Relaxed structures from a DFT study of these cases:
- the reaction GaCl3* + DME(g) → GaCl3(DME)* (DME = 1,2-dimethoxyethane) at a top Ga atom (originally bonded to 3 O) on bare β-Ga2O3(010)
- the reaction GaCl3(DME)* + 3 H* (on O) → Ga vacancy holding 3 H + GaCl3(DME)(g) (DME = 1,2-dimethoxyethane) at a top Ga atom (originally bonded to 3 O) on bare β-Ga2O3(010)
- the reaction Ga* + 3 HCl(g) + DME(g) → Ga vacancy holding 3 H + GaCl3(DME)(g) (DME = 1,2-dimethoxyethane) at a top Ga atom (originally bonded to 3 O) on bare β-Ga2O3(010)
- the etch reaction 1/2 Ga2O3(s) + 3 HCl(g) + DME(g) → GaCl3(DME)(g) + 1.5 H2O(g) (DME = 1,2-dimethoxyethane) of bulk Ga2O3 (C2/m)
- a top Ga atom (originally bonded to 3 O) carrying 3 Cl (the surface has 3 H on its O atoms) on bare β-Ga2O3(010)
- a top Ga atom (originally bonded to 3 O) carrying 3 Cl and 1 DME (the surface has 3 H on its O atoms; DME = 1,2-dimethoxyethane) on bare β-Ga2O3(010)

They can include metastable forms and reference structures, such as a clean host or a free molecule. Learned potentials proposed many of the starting structures, and made any amorphous part.

A slab (C4Cl3Ga48H13O74), relaxed in r2SCAN+rVV10 with the first 40 atoms held:
142
Lattice="11.595 0 0 -2.9132 11.8541 0 0 0 27.5" pbc="T T F"
O 1.456 0.069 6.014
O 7.253 0.069 6.014
O 1.499 3.641 6.036
O 7.296 3.641 6.036
O 4.134 3.983 6
O 9.931 3.983 6
O -1.263 7.878 6
O 4.535 7.878 6
O 1.372 8.219 6.035
O 7.17 8.219 6.035
O 1.416 11.791 6.014
O 7.213 11.791 6.014
Ga 1.415 1.8 6.404
Ga 7.213 1.8 6.404
Ga -0.049 4.481 6.366
Ga 5.748 4.481 6.366
Ga 2.92 7.38 6.366
Ga 8.718 7.38 6.366
Ga 1.456 10.06 6.404
Ga 7.253 10.06 6.404
Ga 4.34 0.983 7.488
Ga 10.137 0.983 7.488
Ga 3.006 4.064 7.471
Ga 8.803 4.064 7.471
Ga -0.135 7.796 7.471
Ga 5.663 7.796 7.471
Ga -1.469 10.877 7.488
Ga 4.329 10.877 7.488
O 0.099 5.854 7.574
O 5.896 5.854 7.574
O 2.772 6.006 7.574
O 8.57 6.006 7.574
O 0.068 2.008 7.723
O 5.866 2.008 7.723
O 2.818 2.07 7.684
O 8.616 2.07 7.684
O 0.053 9.79 7.684
O 5.85 9.79 7.684
O 2.803 9.852 7.722
O 8.6 9.852 7.722
O 4.195 4.074 9.031
O 9.99 4.059 9.035
O -1.341 7.798 9.027
O 4.306 0.025 9.126
O 10.087 0.021 9.12
O 1.568 3.871 9.096
O 7.357 3.864 9.12
O 4.477 7.819 9.059
O 1.297 7.992 9.109
O 7.109 8.01 9.135
O -1.424 11.824 9.119
O 4.362 11.815 9.137
Ga 7.119 1.873 9.242
Ga 0.018 4.896 9.178
Ga 5.808 4.915 9.181
Ga 8.638 6.947 9.183
Ga 2.862 6.957 9.181
Ga 1.542 9.978 9.201
Ga 1.337 1.88 9.252
Ga 7.352 9.977 9.264
Ga 2.996 4.014 10.509
Ga 8.804 4.013 10.506
Ga -0.16 7.8 10.486
O 2.776 2.061 10.622
Ga 5.665 7.867 10.552
O 0.079 9.796 10.635
Ga 4.306 1.027 10.682
Ga 10.119 1.003 10.673
O 0.136 1.86 10.734
O 5.916 1.899 10.736
O 8.551 2.041 10.674
O 0.049 5.923 10.672
O 2.863 5.939 10.676
O 8.615 5.92 10.677
O 5.864 5.974 10.657
O 5.914 9.802 10.697
O 2.727 9.953 10.733
Ga 4.352 10.796 10.675
Ga -1.464 10.896 10.702
O 8.536 10.011 10.784
O 1.492 3.906 12.042
O 4.26 3.979 11.985
O 10.019 3.985 12.017
O -1.343 7.867 12.021
O 7.254 3.872 12.093
O 4.487 7.928 12.127
O 1.466 7.976 12.08
Ga 1.383 9.944 12.097
O 7.303 0.018 12.219
Ga 5.763 4.985 12.228
O 7.256 8.023 12.168
O 1.576 0.005 12.277
O 10.025 0.026 12.282
Ga 7.065 1.936 12.266
Ga -0.024 4.95 12.287
Ga 2.966 6.884 12.28
Ga 8.723 6.87 12.277
O 1.402 11.846 12.26
Ga 1.214 1.938 12.38
Ga 7.45 9.993 12.381
H 4.021 11.409 12.995
Ga 2.934 4.135 13.306
Ga 8.703 4.118 13.335
Ga 0.013 7.709 13.313
Ga 5.814 7.721 13.444
O 2.764 2.357 13.623
O 0.234 9.519 13.613
Ga 10.019 1.265 13.672
O -0.031 2.102 13.724
O 8.463 2.301 13.69
O 5.854 5.949 13.727
Ga 3.967 0.99 13.843
O 5.7 1.807 13.805
O 8.699 5.846 13.783
O 2.921 5.856 13.77
O 0.026 5.996 13.767
O 8.884 10.088 13.838
O 6.236 9.495 13.919
Ga -1.012 10.901 13.861
H 6.229 1.76 14.611
H 8.533 9.68 14.65
Cl 3.351 10.279 14.71
O 0.044 11.851 14.965
H 7.458 6.911 15.249
Ga 5.481 10.067 15.484
Cl 9.546 0.253 15.663
O 5.605 7.741 15.733
H 4.401 6.071 15.91
H 3.576 7.642 15.996
C 6.873 7.136 16.146
C 4.452 7.081 16.313
O 7.99 9.223 16.408
H 6.648 6.179 16.618
H -2.546 10.953 16.674
C 7.634 8.018 17.086
C 8.757 10.083 17.259
H 4.538 7.104 17.399
H 8.543 7.483 17.391
H -1.944 9.56 17.61
Cl 5.078 10.088 17.632
H 7.052 8.271 17.979
H 8.152 10.406 18.11

A slab (C4Cl3Ga48H13O74), relaxed in r2SCAN+rVV10 with the first 40 atoms held:
142
Lattice="11.595 0 0 -2.9132 11.8541 0 0 0 27.5" pbc="T T F"
O 1.456 0.069 6.014
O 7.253 0.069 6.014
O 1.499 3.641 6.036
O 7.296 3.641 6.036
O 4.134 3.983 6
O 9.931 3.983 6
O -1.263 7.878 6
O 4.535 7.878 6
O 1.372 8.219 6.035
O 7.17 8.219 6.035
O 1.416 11.791 6.014
O 7.213 11.791 6.014
Ga 1.415 1.8 6.404
Ga 7.213 1.8 6.404
Ga -0.049 4.481 6.366
Ga 5.748 4.481 6.366
Ga 2.92 7.38 6.366
Ga 8.718 7.38 6.366
Ga 1.456 10.06 6.404
Ga 7.253 10.06 6.404
Ga 4.34 0.983 7.488
Ga 10.137 0.983 7.488
Ga 3.006 4.064 7.471
Ga 8.803 4.064 7.471
Ga -0.135 7.796 7.471
Ga 5.663 7.796 7.471
Ga -1.469 10.877 7.488
Ga 4.329 10.877 7.488
O 0.099 5.854 7.574
O 5.896 5.854 7.574
O 2.772 6.006 7.574
O 8.57 6.006 7.574
O 0.068 2.008 7.723
O 5.866 2.008 7.723
O 2.818 2.07 7.684
O 8.616 2.07 7.684
O 0.053 9.79 7.684
O 5.85 9.79 7.684
O 2.803 9.852 7.722
O 8.6 9.852 7.722
O 4.185 4.099 9.043
O 9.999 4.072 9.02
O -1.331 7.794 9.044
O 4.288 0.009 9.119
O 10.097 0.013 9.118
O 1.56 3.881 9.112
O 7.349 3.868 9.111
O 4.493 7.791 9.078
O 1.299 7.989 9.125
O 7.114 8 9.13
O -1.419 11.841 9.103
O 4.348 11.806 9.126
Ga 0.014 4.913 9.178
Ga 5.811 4.919 9.18
Ga 8.647 6.944 9.178
Ga 2.867 6.954 9.192
Ga 1.536 9.963 9.19
Ga 1.335 1.894 9.252
Ga 7.131 1.866 9.272
Ga 7.326 9.975 9.259
Ga 2.989 4.035 10.516
Ga 8.812 3.982 10.484
Ga -0.167 7.806 10.527
O 2.787 2.089 10.617
O 8.598 2.064 10.592
Ga 5.693 7.854 10.576
O 0.055 9.787 10.638
Ga 4.302 1.025 10.658
Ga 10.104 1.007 10.671
O 0.133 1.844 10.742
O 0.053 5.94 10.673
O 5.843 5.943 10.692
O 8.613 5.89 10.659
O 2.842 5.962 10.714
O 5.886 9.793 10.679
O 2.704 9.924 10.731
Ga 4.315 10.791 10.664
Ga -1.462 10.92 10.675
O 5.929 1.845 10.759
O 8.544 10.024 10.771
O 4.229 3.981 12.018
O 10.052 4.005 12.003
O -1.4 7.871 12.046
O 7.239 3.794 12.093
O 1.471 3.913 12.076
O 7.207 7.966 12.074
Ga 1.351 9.938 12.082
O 1.682 0.074 12.208
Ga 5.768 4.9 12.212
Ga 8.688 6.838 12.248
O 4.477 7.917 12.17
O 1.391 7.989 12.186
O 4.414 11.797 12.248
Ga -0.019 5.009 12.29
Ga 2.905 6.911 12.325
O 1.42 11.839 12.252
O 6.99 11.846 12.277
Ga 1.184 1.953 12.374
Ga 7.546 9.967 12.387
H 5.385 11.733 12.443
Ga 6.9 1.853 12.457
Ga 8.733 3.96 13.285
Ga 2.902 4.137 13.341
Ga -0.189 7.789 13.482
Ga 5.778 7.84 13.48
O 0.23 9.623 13.64
Ga 4.136 1.186 13.7
O 8.532 2.196 13.657
O 2.717 2.366 13.698
O 8.453 5.702 13.699
O 6.023 5.979 13.748
Ga 10.049 1.126 13.804
O 0.008 1.954 13.778
O 5.712 1.961 13.846
O 3.01 5.851 13.799
O -0.006 6.027 13.771
O 8.842 10.416 13.787
Ga -1.035 10.96 13.79
H 7.073 5.842 13.878
O 6.61 9.383 14.05
H 3.815 9.768 14.249
O 3.032 0.111 14.908
O 4.493 8.027 15.077
C 3.862 9.314 15.239
Cl 9.516 7.9 15.295
Ga 8.007 9.753 15.325
H 2.517 0.764 15.404
Cl 9.402 0.046 15.641
H 2.858 9.162 15.639
H 6.92 7.043 15.84
H 4.46 9.961 15.878
H 4.584 6.296 16.141
C 4.826 7.349 16.297
C 6.299 7.474 16.628
O 6.734 8.836 16.779
Cl -2.304 10.775 16.854
H 4.187 7.745 17.089
H 6.519 6.922 17.548
C 6.531 9.376 18.094
H 6.858 10.411 18.065
H 5.471 9.322 18.351
H 7.13 8.818 18.816

A slab (C4Cl3Ga48H13O74), relaxed in r2SCAN+rVV10 with the first 40 atoms held:
142
Lattice="11.595 0 0 -2.9132 11.8541 0 0 0 27.5" pbc="T T F"
O 1.456 0.069 6.014
O 7.253 0.069 6.014
O 1.499 3.641 6.036
O 7.296 3.641 6.036
O 4.134 3.983 6
O 9.931 3.983 6
O -1.263 7.878 6
O 4.535 7.878 6
O 1.372 8.219 6.035
O 7.17 8.219 6.035
O 1.416 11.791 6.014
O 7.213 11.791 6.014
Ga 1.415 1.8 6.404
Ga 7.213 1.8 6.404
Ga -0.049 4.481 6.366
Ga 5.748 4.481 6.366
Ga 2.92 7.38 6.366
Ga 8.718 7.38 6.366
Ga 1.456 10.06 6.404
Ga 7.253 10.06 6.404
Ga 4.34 0.983 7.488
Ga 10.137 0.983 7.488
Ga 3.006 4.064 7.471
Ga 8.803 4.064 7.471
Ga -0.135 7.796 7.471
Ga 5.663 7.796 7.471
Ga -1.469 10.877 7.488
Ga 4.329 10.877 7.488
O 0.099 5.854 7.574
O 5.896 5.854 7.574
O 2.772 6.006 7.574
O 8.57 6.006 7.574
O 0.068 2.008 7.723
O 5.866 2.008 7.723
O 2.818 2.07 7.684
O 8.616 2.07 7.684
O 0.053 9.79 7.684
O 5.85 9.79 7.684
O 2.803 9.852 7.722
O 8.6 9.852 7.722
O 4.183 4.077 9.045
O 9.995 4.091 9.022
O -1.349 7.788 9.03
O 4.288 0.012 9.12
O 10.103 0.011 9.112
O 1.573 3.883 9.097
O 7.344 3.869 9.114
O 4.498 7.812 9.091
O 1.296 7.988 9.126
O -1.412 11.827 9.113
O 4.354 11.805 9.129
Ga 1.348 1.886 9.228
Ga 0.02 4.911 9.183
Ga 5.802 4.913 9.167
Ga 8.629 6.934 9.186
Ga 2.875 6.966 9.189
O 7.108 8.002 9.15
Ga 1.543 9.966 9.198
Ga 7.136 1.865 9.282
Ga 7.33 9.971 9.256
Ga 2.976 4.047 10.518
Ga 8.808 3.993 10.491
Ga -0.19 7.791 10.493
Ga 10.126 1.042 10.638
O 2.768 2.054 10.649
O 8.61 2.078 10.568
Ga 5.691 7.858 10.612
O 0.062 9.768 10.646
Ga 4.308 1.02 10.665
O 0.151 1.881 10.694
O 0.072 5.93 10.689
O 8.608 5.907 10.684
O 2.885 5.978 10.707
O 5.86 5.951 10.661
O 5.905 9.802 10.697
O 2.715 9.947 10.735
Ga 4.334 10.803 10.678
Ga -1.47 10.891 10.681
O 5.937 1.825 10.781
O 8.535 9.998 10.765
O 1.542 3.943 12.024
O 4.247 3.945 11.986
O 10.028 4.013 12.003
O 7.244 3.778 12.106
O -1.345 7.846 12.063
Ga 1.365 9.936 12.096
Ga 5.776 4.885 12.155
O 4.551 7.889 12.234
O 1.495 8.002 12.19
O 7.244 7.988 12.194
O 1.353 11.816 12.247
O 4.444 11.823 12.249
O 9.993 0.087 12.268
Ga 1.265 1.953 12.291
Ga -0.005 4.941 12.303
Ga 8.715 6.846 12.29
Ga 2.997 6.899 12.33
O -1.366 11.851 12.263
Ga 7.478 10.006 12.357
Ga 6.884 1.853 12.503
H 5.387 11.719 12.509
Ga 8.719 4.016 13.315
Ga 2.951 4.111 13.335
Ga 0.01 7.725 13.368
O 0.033 2.246 13.607
Ga 5.867 7.878 13.58
O 0.183 9.571 13.64
Ga 4.085 1.097 13.734
Ga 10.131 1.325 13.685
O 8.521 2.235 13.698
O 2.735 2.341 13.678
O 5.938 5.917 13.672
O 8.516 5.749 13.754
O 3.013 5.825 13.789
O 0.008 5.995 13.782
O 6.215 9.737 13.81
Ga -1.198 10.797 13.803
O 5.69 1.825 13.895
O 8.729 10.081 13.88
H 6.897 5.803 13.957
H 4.585 10.927 14.798
O 2.832 0.059 14.886
H 2.074 7.122 15.224
H 2.314 0.779 15.279
O 3.037 8.918 15.316
Ga 7.385 9.905 15.319
Cl 10.154 0.464 15.733
Cl 6.787 7.626 15.726
H 2.228 10.782 15.737
C 2.057 8.026 15.834
H 1.064 8.497 15.833
C 4.359 10.851 15.859
C 3.053 10.127 16.058
H 7.217 0.004 16.285
O 5.461 10.129 16.45
H 2.296 7.749 16.868
Cl 8.92 9.833 16.93
H 2.885 9.907 17.12
C 5.566 10.294 17.865
H 5.787 11.337 18.108
H 6.382 9.658 18.197
H 4.64 9.987 18.352

A slab (C4Cl3Ga48H13O74), relaxed in r2SCAN+rVV10 with the first 40 atoms held:
142
Lattice="11.595 0 0 -2.9132 11.8541 0 0 0 27.5" pbc="T T F"
O 1.456 0.069 6.014
O 7.253 0.069 6.014
O 1.499 3.641 6.036
O 7.296 3.641 6.036
O 4.134 3.983 6
O 9.931 3.983 6
O -1.263 7.878 6
O 4.535 7.878 6
O 1.372 8.219 6.035
O 7.17 8.219 6.035
O 1.416 11.791 6.014
O 7.213 11.791 6.014
Ga 1.415 1.8 6.404
Ga 7.213 1.8 6.404
Ga -0.049 4.481 6.366
Ga 5.748 4.481 6.366
Ga 2.92 7.38 6.366
Ga 8.718 7.38 6.366
Ga 1.456 10.06 6.404
Ga 7.253 10.06 6.404
Ga 4.34 0.983 7.488
Ga 10.137 0.983 7.488
Ga 3.006 4.064 7.471
Ga 8.803 4.064 7.471
Ga -0.135 7.796 7.471
Ga 5.663 7.796 7.471
Ga -1.469 10.877 7.488
Ga 4.329 10.877 7.488
O 0.099 5.854 7.574
O 5.896 5.854 7.574
O 2.772 6.006 7.574
O 8.57 6.006 7.574
O 0.068 2.008 7.723
O 5.866 2.008 7.723
O 2.818 2.07 7.684
O 8.616 2.07 7.684
O 0.053 9.79 7.684
O 5.85 9.79 7.684
O 2.803 9.852 7.722
O 8.6 9.852 7.722
O 4.183 4.077 9.045
O 9.995 4.091 9.022
O -1.349 7.788 9.03
O 4.288 0.013 9.12
O 10.103 0.011 9.112
O 1.573 3.883 9.097
O 7.344 3.869 9.115
O 4.498 7.812 9.091
O 1.295 7.988 9.126
O -1.412 11.827 9.113
O 4.354 11.805 9.129
Ga 1.348 1.886 9.227
Ga 0.02 4.911 9.183
Ga 5.802 4.913 9.167
Ga 8.629 6.934 9.186
Ga 2.875 6.966 9.189
O 7.108 8.002 9.15
Ga 1.543 9.966 9.198
Ga 7.136 1.866 9.282
Ga 7.33 9.971 9.255
Ga 2.976 4.047 10.518
Ga 8.807 3.993 10.491
Ga -0.19 7.791 10.492
Ga 10.126 1.042 10.638
O 2.768 2.054 10.649
O 8.61 2.078 10.568
Ga 5.691 7.858 10.612
O 0.062 9.768 10.646
Ga 4.308 1.019 10.665
O 0.151 1.881 10.693
O 0.072 5.93 10.689
O 8.608 5.907 10.684
O 2.885 5.978 10.707
O 5.859 5.951 10.661
O 5.905 9.802 10.697
O 2.715 9.947 10.735
Ga 4.334 10.803 10.678
Ga -1.47 10.891 10.681
O 5.937 1.825 10.782
O 8.535 9.998 10.765
O 1.542 3.943 12.023
O 4.247 3.945 11.986
O 10.027 4.014 12.003
O 7.244 3.778 12.107
O -1.345 7.846 12.062
Ga 1.365 9.936 12.095
Ga 5.776 4.886 12.155
O 4.55 7.889 12.234
O 1.495 8.001 12.19
O 7.244 7.988 12.194
O 1.353 11.816 12.247
O 4.443 11.823 12.25
O 9.994 0.088 12.268
Ga 1.265 1.953 12.29
Ga -0.005 4.94 12.303
Ga 8.714 6.846 12.29
Ga 2.997 6.899 12.33
O -1.366 11.851 12.264
Ga 7.479 10.006 12.356
Ga 6.884 1.853 12.503
H 5.386 11.718 12.511
Ga 8.718 4.016 13.315
Ga 2.951 4.111 13.336
Ga 0.009 7.724 13.366
O 0.032 2.25 13.605
Ga 5.867 7.879 13.58
O 0.183 9.57 13.64
Ga 4.085 1.097 13.735
Ga 10.132 1.326 13.685
O 8.521 2.235 13.699
O 2.735 2.341 13.679
O 5.938 5.918 13.672
O 8.515 5.75 13.754
O 3.012 5.825 13.789
O 0.008 5.994 13.782
O 6.215 9.738 13.81
Ga -1.198 10.796 13.803
O 5.69 1.825 13.896
O 8.729 10.079 13.879
H 6.897 5.803 13.957
H 4.588 10.924 14.798
O 2.832 0.058 14.887
H 2.075 7.125 15.225
H 2.315 0.777 15.28
O 3.043 8.917 15.321
Ga 7.386 9.904 15.318
Cl 10.163 0.465 15.733
Cl 6.784 7.626 15.728
H 2.233 10.781 15.746
C 2.061 8.027 15.838
H 1.069 8.501 15.839
C 4.364 10.852 15.861
C 3.06 10.127 16.064
H 7.222 0.007 16.282
O 5.469 10.135 16.452
H 2.301 7.747 16.871
Cl 8.925 9.828 16.926
H 2.897 9.905 17.127
C 5.579 10.31 17.865
H 5.805 11.354 18.1
H 6.395 9.674 18.199
H 4.655 10.009 18.36

A molecule (C4Cl3GaH10O2), relaxed in r2SCAN+rVV10:
20
C4Cl3GaH10O2
Ga -2.198 -0.668 -0.258
Cl -3.603 -1.579 1.09
Cl -1.119 -2.112 -1.421
Cl -2.843 1.168 -1.125
O -0.832 -0.088 1.125
C -0.205 -1.16 1.858
C -0.012 1.099 0.975
C 1.098 0.915 -0.025
O 0.503 0.766 -1.285
C 1.402 0.306 -2.274
H -0.978 -1.904 2.032
H 0.61 -1.596 1.282
H 0.154 -0.763 2.807
H -0.697 1.874 0.636
H 0.376 1.35 1.964
H 1.754 1.799 0.013
H 1.718 0.04 0.224
H 2.225 1.016 -2.42
H 1.813 -0.674 -2.003
H 0.835 0.211 -3.196

A molecule (C4Cl3GaH10O2), relaxed in r2SCAN+rVV10:
20
C4Cl3GaH10O2
Ga -1.343 -0.068 1.541
Cl -2.193 -1.807 0.636
Cl -1.855 1.92 0.942
Cl -1.272 -0.183 3.694
O -0.682 0.207 -1.472
C -1.356 1.091 -2.35
C 0.596 0.669 -1.122
C 1.224 -0.347 -0.219
O 0.66 -0.319 1.122
C 1.307 -1.326 1.936
H -2.342 0.668 -2.527
H -1.463 2.083 -1.902
H -0.816 1.175 -3.3
H 0.546 1.653 -0.634
H 1.238 0.764 -2.012
H 1.077 -1.352 -0.627
H 2.292 -0.146 -0.104
H 1.074 -2.317 1.542
H 0.926 -1.218 2.945
H 2.381 -1.145 1.909
